Simulation summary

* a 2-atom Ni cluster on bare rutile TiO2(110), lowest flat-lying form: r²SCAN+rVV10 (remark: depends on the slab's thickness) r$_{min}$(Ni-Ni) within the cluster 2.39 Å, distance to the nearest surface O atom 1.98 Å, sum of the Bader charges of the cluster atoms 0.69 e, total Hirshfeld spin moment of the cluster 2.2 Bohr magnetons, adhesion energy relative to the free cluster frozen in its supported geometry (positive = bound) 4.09 eV